Simulation summary

HSE predicts that a Mn-on-Zn substitution in cubic ordered Mg0.125Zn0.875Se in F-43m (ordered alloy, Wyckoff 4b, NN: 4 Se, d_avg = 2.47 Å, Δμ_i = 0 vs. pure elements) (remark: a hybrid suits this metal reservoir poorly; not checked against measurements) has a midgap formation energy of -0.81 eV, a favoured charge state with the Fermi energy at the middle of the band gap of 0.00 e and an E_form at the VBM (q = 0) of -0.81 eV.
r2SCAN with HSE06 band edges predicts that a Ti interstitial defect in zircon (ZrSiO4) (atoms exchanged with reservoirs of the pure elements) (remark: a lower state may be missing; an unsure finite-size correction; not checked against measurements) has a midgap formation energy of 0.86 eV and a favoured charge state with the Fermi energy at the middle of the band gap of 3 e.
rev-vdW-DF2 with HSE06 band edges predicts that Br on O's site in ferroelectric LiTaO3 in R3c (with the pure elements as reservoirs) (remark: not checked against measurements) has a midgap formation energy of 4.08 eV and a favoured charge state with the Fermi energy at the middle of the band gap of 1 e.
r2SCAN with HSE06 band edges predicts that Li on In's site in InAl3P4 in P-43m (an ordered alloy, with the pure elements as reservoirs) (remark: not checked against measurements) has a midgap formation energy of 1.28 eV and a favoured charge state with the Fermi energy at the middle of the band gap of -2 e.
r2SCAN with HSE06 band edges predicts that a Li-on-In substitution in cubic ordered In0.25Al0.75As in P-43m (chemically ordered alloy, elemental reservoirs (Δμ_i = 0 for all species)) (remark: not checked against measurements) has a midgap formation energy of 0.69 eV and a favoured charge state with the Fermi energy at the middle of the band gap of -2 e.
rev-vdW-DF2 with HSE06 band edges predicts that Ir on Ga's site in zinc-blende GaP in F-43m (with the pure elements as reservoirs) (remark: not checked against measurements) has a midgap formation energy of 1.64 eV and a favoured charge state with the Fermi energy at the middle of the band gap of 0.00 e.
rev-vdW-DF2 with HSE06 band edges predicts that interstitial F in rhombohedral LaAlO3 in R-3c (with the pure elements as reservoirs) (remark: a lower state may be missing; not checked against measurements) has a midgap formation energy of 0.70 eV and a favoured charge state with the Fermi energy at the middle of the band gap of -1 e.
r2SCAN with HSE06 band edges predicts that a Co interstitial defect in tetragonal ordered In0.5Al0.5P in P-4m2 (atoms exchanged with reservoirs of the pure elements) (remark: a lower state may be missing; not checked against measurements) has a midgap formation energy of 1.68 eV and a favoured charge state with the Fermi energy at the middle of the band gap of 1 e.
r2SCAN+rVV10 with HSE06 band edges predicts that a Pd-on-Bi substitution in paraguanajuatite (Bi2Se3) (atoms exchanged with reservoirs of the pure elements) (remark: not checked against measurements) has a midgap formation energy of 1.42 eV and a favoured charge state with the Fermi energy at the middle of the band gap of 0.00 e.
r2SCAN+rVV10 with HSE06 band edges predicts that a Rh-on-Mo substitution in 2H-MoSe2 in P63/mmc (atoms exchanged with reservoirs of the pure elements) (remark: not checked against measurements) has a midgap formation energy of 3.02 eV and a favoured charge state with the Fermi energy at the middle of the band gap of 0.00 e.
rev-vdW-DF2 with HSE06 band edges predicts that Bi on Al's site in GaAl7N8 in Cm (an ordered alloy, on the 4b site with 4 N neighbours at a mean 1.89 Å, with the pure elements as reservoirs) (remark: not checked against measurements) has a midgap formation energy of 7.36 eV and a favoured charge state with the Fermi energy at the middle of the band gap of 0.00 e.
r2SCAN with HSE06 band edges gives As on O's site in Zn2SnO4 in P4122 (on the 8d site with 3 Zn + 1 Sn neighbours at a mean 2.04 Å, with the pure elements as reservoirs) (remark: an unsure finite-size correction; not checked against measurements) a midgap formation energy of 4.74 eV and a favoured charge state with the Fermi energy at the middle of the band gap of 3 e.
HSE predicts that a Ba-on-W substitution in monoclinic WO3 in P21/c (atoms exchanged with reservoirs of the pure elements) (remark: a hybrid suits this metal reservoir poorly; not checked against measurements) has a midgap formation energy of 6.47 eV, a favoured charge state with the Fermi energy at the middle of the band gap of 0.00 e, an E_form at the VBM (q = 0) of 6.47 eV, an E_form at the VBM (q = -2) of 10.06 eV and an E_form at the VBM (q = -4) of 14.65 eV.
r2SCAN with HSE06 band edges predicts that a Be-on-Sc substitution in bixbyite Sc2O3 (substitutional on Wyckoff site 24d with 6 oxygen atoms around it at a mean 2.12 Å, each species in equilibrium with its pure element) (remark: not checked against measurements) has a midgap formation energy of 4.89 eV and a favoured charge state with the Fermi energy at the middle of the band gap of -1 e.
HSE gives Ba on Al's site in AlSb in F-43m (with the pure elements as reservoirs) (remark: not checked against measurements) a midgap formation energy of 1.06 eV, a favoured charge state with the Fermi energy at the middle of the band gap of -1 e, an E_form at the VBM (q = 0) of 1.26 eV and an E_form at the VBM (q = -1) of 1.94 eV.
rev-vdW-DF2 with HSE06 band edges gives a La-on-Ga substitution in cubic ordered Ga0.75Al0.25P in P-43m (chemically ordered alloy, elemental reservoirs (Δμ_i = 0 for all species)) (remark: not converged with the cell's size; not checked against measurements) a midgap formation energy of 0.62 eV and a favoured charge state with the Fermi energy at the middle of the band gap of 0.00 e.
HSE predicts that a Ti-on-Al substitution in cubic ordered AlSb0.125As0.875 in F-43m (ordered-alloy host, Wyckoff position 16e, coordinated by 4 As atoms (mean bond length 2.48 Å), elemental reservoirs) (remark: a hybrid suits this metal reservoir poorly; not checked against measurements) has a midgap formation energy of 0.51 eV, a favoured charge state with the Fermi energy at the middle of the band gap of 0.00 e, an E_form at the VBM (q = +1) of 0.22 eV, an E_form at the VBM (q = 0) of 0.51 eV and an E_form at the VBM (q = -1) of 1.89 eV.
r2SCAN with HSE06 band edges predicts that a Sr-on-Al substitution in luzonite-type Ga0.75Al0.25As (chemically ordered alloy, elemental reservoirs (Δμ_i = 0 for all species)) (remark: a lower state may be missing; not converged with the cell's size; not checked against measurements) has a midgap formation energy of 1.39 eV and a favoured charge state with the Fermi energy at the middle of the band gap of -1 e.
HSE gives a Be-on-Ga substitution in GaSb (atoms exchanged with reservoirs of the pure elements) (remark: an unsure finite-size correction; not checked against measurements) a midgap formation energy of 0.34 eV, a favoured charge state with the Fermi energy at the middle of the band gap of -1 e and an E_form at the VBM (q = -1) of 0.78 eV.
rev-vdW-DF2 with HSE06 band edges predicts that a Re-on-B substitution in monoclinic Al7BN8 in Cm (chemically ordered alloy, elemental reservoirs (Δμ_i = 0 for all species)) (remark: not checked against measurements) has a midgap formation energy of 3.99 eV and a favoured charge state with the Fermi energy at the middle of the band gap of 1 e.
r2SCAN+rVV10 with HSE06 band edges predicts that an Ag-on-Pb substitution in galena (PbS) in Fm-3m (atoms exchanged with reservoirs of the pure elements) (remark: not checked against measurements) has a midgap formation energy of 1.14 eV and a favoured charge state with the Fermi energy at the middle of the band gap of -1 e.
HSE predicts that a Nb-on-Dy substitution in cubic Dy2O3 (site 8a, first shell 6 × O at 2.28 Å on average, μ_i = μ_i(elemental)) (remark: a hybrid suits this metal reservoir poorly; the guest's 4f shell is frozen; not checked against measurements) has a midgap formation energy of 1.23 eV, a favoured charge state with the Fermi energy at the middle of the band gap of 2 e, an E_form at the VBM (q = +2) of -4.23 eV, an E_form at the VBM (q = +1) of -0.63 eV, an E_form at the VBM (q = 0) of 3.90 eV and an E_form at the VBM (q = -1) of 9.05 eV.
rev-vdW-DF2 with HSE06 band edges gives a C-on-O substitution in cubic SrTiO3 (atoms exchanged with reservoirs of the pure elements) (remark: an unsure finite-size correction; not checked against measurements) a midgap formation energy of 2.73 eV and a favoured charge state with the Fermi energy at the middle of the band gap of 6 e.
HSE gives a Mn-on-Si substitution in orthorhombic Si2CN4 in Aea2 (atoms exchanged with reservoirs of the pure elements) (remark: a hybrid suits this metal reservoir poorly; not checked against measurements) a midgap formation energy of 2.78 eV, a favoured charge state with the Fermi energy at the middle of the band gap of -1 e, an E_form at the VBM (q = +1) of 3.27 eV, an E_form at the VBM (q = 0) of 3.96 eV, an E_form at the VBM (q = -1) of 5.67 eV and an E_form at the VBM (q = -2) of 8.70 eV.